formula; functional; valence band step from the substrate to the film [eV]; conduction band step from the substrate to the film [eV]
tetragonal La₂O₂Te(101)/cubic MgTe₂(110) interface; r2SCAN+rVV10 with HSE06 band edges; 0.39; 1.27
orthorhombic CoAsS(010)/monoclinic ZnAs₂(100) interface; r2SCAN+rVV10 with HSE06 band edges; -0.77; 0.13
rhombohedral BaTiF₆(112̄0)/rhombohedral Ga₂O₃(0001) interface; r2SCAN+rVV10 with HSE06 band edges; -3.45; -1.44
cubic YN(100)/TiO₂(100) [P4₂/mnm] interface; r2SCAN+rVV10 with HSE06 band edges; 2.87; 0.56